First-principles data

Si(110) slab with H atoms on the remaining surface sites, those unreacted Si-H bonds that were held in place (7 per cell) around the step Cl* + H* → HCl(g) (at two bonded surface atoms (Si-Cl and Ge-H)), 1.3 nm² cell / finite-field PBEsol (remark: not checked against measurements; the product may have lower forms; each bond is taken as a local mode) / sum of the infrared intensities of their stretching vibrations after the step, for light polarized along the surface normal 48 km/mol
Q³ α-cristobalite SiO2(101) surface (4.9 SiOH nm⁻²), those unreacted O-H bonds that were held in place (4 per cell) around the step O-HfCl3* + NH3 → O-HfCl2(NH2)* + HCl (earlier: HfCl4 binds at O-H and loses Cl as HCl), 1.6 nm² cell / finite-field PBEsol (remark: not checked against measurements; another conformer than in r2SCAN+rVV10; the product may have lower forms; each bond is taken as a local mode) / sum of the infrared intensities of their stretching vibrations after the step, for light polarized along the surface normal 105 km/mol